| compound | case | method | remark | result |
|---|---|---|---|---|
| underdense amorphous InGaZnO$_4$ of density 5.53 g/cm³ | O atom (neighbours Ga at 1.82 Å (which has 4 O), Zn at 1.89 Å (4 O), Zn at 1.90 Å (5 O)), non-defective cell, melt-quench realization 6 | r2SCAN | not checked against measurements; a learned potential made the glass | initial-state O 1s binding-energy shift (relative to its element's mean in the defect-free film) -0.42 eV |
| WCl$_6$ adsorbed on Cl-terminated Si(100)-(2×1) with one Cl per dimer atom | 0.85 intact molecules per nm² | r2SCAN+rVV10 | not checked against measurements | adsorption energy (negative if bound) -0.36 eV |